Compound; System; Method; Remark; Result
mono-F-terminated Si(100)-(2×1) (one F bonded to each dimer atom); "etch step F2(g) → F (on a further Si and a further Si) + F (on a further Si), with the surface's Si-Si parted (the first reaction of F2 near the Ge-Si back bond of (*Si)GeF3; once the site has reacted with 2 F2; Ge in place of the reacting Si atom), cell area 1.18 nm²"; transition-state theory on r2SCAN+rVV10; "this method missed its lab check on barriers; another bond may react more easily; the saddle may be that of another motion"; "log10 of the rate per empty site in s⁻¹ for gas-phase reactant at 1 Torr crossing the barrier at 25 °C 4.7; log10 of the rate per empty site in s⁻¹ for gas-phase reactant at 1 Torr crossing the barrier at 250 °C 4.1; log10 of the rate per empty site in s⁻¹ for gas-phase reactant at 1 Torr crossing the barrier at 600 °C 3.9; log10 of the first-order rate constant in s⁻¹ for reaction of the adsorbed reactant at 25 °C 11.4; log10 of the first-order rate constant in s⁻¹ for reaction of the adsorbed reactant at 250 °C 11.7"
amorphous SiO₂ with 4.1 × 10¹⁴ F atoms/cm²; etch step (*O)2SiF2 + CHF3(g) → (*O)SiF3 + *OCHF2 (CHF3 breaking the Si-O back bond), central Si with r(Si–F) = 1.56, 1.58 Å and r(Si–O) = 1.60, 1.61 Å before reaction, scissile bond 1.61 Å, A_cell = 1.45 nm²; transition-state theory on HSE06-D3(BJ)//r2SCAN+rVV10 with a ωB97M-V cluster correction; "r2SCAN+rVV10 missed its lab check on barriers; one patch of a glass that a learned potential made; one site of one small amorphous model; the surface is metastable, as it has a lower form"; "log10 reaction rate (s⁻¹ per free site, from gas, 1 Torr, 25 °C) -39.2; log10 reaction rate (s⁻¹ per free site, from gas, 1 Torr, 250 °C) -21.7; log10 reaction rate (s⁻¹ per free site, from gas, 1 Torr, 600 °C) -12.2; base-10 logarithm of the first-order rate constant in s⁻¹ for reaction of the adsorbed reactant at 25 °C -32.8; base-10 logarithm of the first-order rate constant in s⁻¹ for reaction of the adsorbed reactant at 250 °C -13.8; base-10 logarithm of the first-order rate constant in s⁻¹ for reaction of the adsorbed reactant at 600 °C -3.6"